## AgCuAsO₄ (I4̄, #82)
AM05 results
remark: doubtful: the moment doesn't fit the electron count, so bands are partly filled on this k-mesh
highest spin magnetic moment among all atomic sites: 0.481 μB

## Cs₂CuMnCl₆ (I4/mmm, #139)
r2SCAN+rVV10 results
highest spin magnetic moment among all atomic sites: 4.238 μB

## TaCo2 (Fd-3m)
DFT-PBEsol results
highest spin magnetic moment among all atomic sites: 0.321 μB

## Sr2MnSi2O7 (P-421m)
DFT-r2SCAN results
highest spin magnetic moment among all atomic sites: 4.204 μB

## nickel tungsten oxide(010) slab (P2₁/c, #14), slab thickness = 9.3 Å
BEEF-vdW results
highest spin magnetic moment among all atomic sites: 1.571 μB

## dicalcium manganate(010) slab (Pbam, #55), slab thickness = 13.9 Å
TASK results
highest spin magnetic moment among all atomic sites: 3.197 μB

## H₂MnPCO₆ (C2/m, #12)
DFT (LDA) results
highest spin magnetic moment among all atomic sites: 4.826 μB

## beta-dicobalt diphosphate
DFT-r2SCAN results
highest spin magnetic moment among all atomic sites: 2.682 μB

## Cs₂VF₄(100) slab (I4/mmm, #139), slab thickness = 8.5 Å
r2SCAN+D3(BJ)-ATM results
remark: not the ground state
highest spin magnetic moment among all atomic sites: 2.419 μB

## GdSI, Bi dopant on a S site in a sheet, 1 out of 12
optPBE-vdW results
highest spin magnetic moment among all atomic sites: 6.768 μB

## caesium hexachlororuthenate(IV) (Fm3̄m, #225), (110) face, slab thickness = 3.6 Å
DFT-HSE06 results
highest spin magnetic moment among all atomic sites: 1.558 μB

## NiB₂SiO₆ (R3̄, #148)
r2SCAN+rVV10 results
highest spin magnetic moment among all atomic sites: 1.725 μB

## Rb₂ScAgF₆ (Fm3̄m, #225), neutral vacant Rb site, 30-atom host supercell
DFT-r2SCAN results
highest spin magnetic moment among all atomic sites: 0.293 μB

## KAgRuCl6 (P312)
DFT (LDA) results
highest spin magnetic moment among all atomic sites: 1.198 μB

## Cs₂KMoF₆ (Fm3̄m, #225)
DFT-r2SCAN results
highest spin magnetic moment among all atomic sites: 1.972 μB

## Ta2VO6 (P42/mnm)
N12 results
remark: not the ground state
highest spin magnetic moment among all atomic sites: 2.331 μB

## K₆Fe₂O₅ (Cm, #8)
LDA+U results
highest spin magnetic moment among all atomic sites: 3.655 μB

## AgCo₄MnTe₈ (F4̄3m, #216)
sX-LDA results
highest spin magnetic moment among all atomic sites: 4.577 μB

## CoPd (P3m1)
BEEF-vdW results
highest spin magnetic moment among all atomic sites: 1.983 μB
observed: CoPd (phase not stated): ordered moment = 2 μB (for Co, neutron diffraction)

## NiSnF₆ (R3̄, #148)
DFT-r2SCAN results
highest spin magnetic moment among all atomic sites: 1.773 μB

## La₂WO₆ (P2₁/c, #14), neutral vacant La site, 36-atom host supercell
DFT-r2SCAN results
highest spin magnetic moment among all atomic sites: 0.688 μB

## Sr₃CoRuO₆ (R3̄c, #167)
DFT-PBEsol results
highest spin magnetic moment among all atomic sites: 2.597 μB

## HfMnO₄ (P2/c, #13)
r2SCAN+rVV10 results
remark: not the ground state
highest spin magnetic moment among all atomic sites: 2.566 μB

## CoPt₂Ni₃(010) slab (Cm, #8), slab thickness = 3.9 Å
HISS results
remark: doubtful: the run may have ended in a false, metastable or unconverged electronic or spin state
highest spin magnetic moment among all atomic sites: 2.526 μB

## ZnVO₃(010) slab (Cmcm, #63), slab thickness = 5.1 Å
DFT-HSE06 results
highest spin magnetic moment among all atomic sites: 0.759 μB

## TiAg₂Al, thin (110)-oriented layer, around 8 Å in thickness
DFT (LDA) results
highest spin magnetic moment among all atomic sites: 0.760 μB

## Cr2O3, (010) film, about 8 Å thick
DFT-PBEsol results
remark: not the ground state
highest spin magnetic moment among all atomic sites: 2.375 μB

## K₂IrO₄ (C2/m, #12)
vdW-DF-cx results
remark: doubtful: differences from other cells or methods may come from unequal k-meshes, smearings or other settings
highest spin magnetic moment among all atomic sites: 0.452 μB

## Sc3IrO6 (R-3), neutral Ir vacancy (site 2 of 2), 40-atom cell
DFT-r2SCAN results
remark: doubtful: the run may have ended in a false, metastable or unconverged electronic or spin state
highest spin magnetic moment among all atomic sites: 0.566 μB

## VSn2TaTe8 (P2/m)
HSE06+D3(BJ) results
highest spin magnetic moment among all atomic sites: 1.880 μB

## chromium gallium carbide (R3̄m, #166)
DFT-PBEsol results
remark: doubtful: differences from other cells or methods may come from unequal k-meshes, smearings or other settings
highest spin magnetic moment among all atomic sites: 0.650 μB

## Cu₂NiO₃(100) slab (Pmmn, #59), slab thickness = 5.9 Å
DFT-HSE06 results
remark: not the ground state
highest spin magnetic moment among all atomic sites: 1.727 μB